PBEsol predicts that O_N (next to 6 Zr) in Zr₂HfN₃ (P3̄m1, trigonal) (8.33% O doping) has a near-Fermi-level density of states (DOS, window half-width ≈ 0.4 eV) of 0.311 states/eV per atom. PBE predicts that Ca₅Sr₃ (I4/mmm, tetragonal) has a V/N of 46.7 A^3/atom. PBE+D3(BJ) gives an isolated sheet of MoSTe (P6₃mc, hexagonal) (2L) a cleavage energy Ecl of 0.80 J m⁻². SCAN gives Al₃YP₂N₂ (Cm, monoclinic) (remark: doubtful: it includes the strain energy of another functional's geometry) an enthalpy of formation of -1.09 eV atom⁻¹.